Calculated properties

Calculations on In3GaAlP5 in R3m with r²SCAN yield a hole mass (harmonic mean over directions) of 0.244 m_e.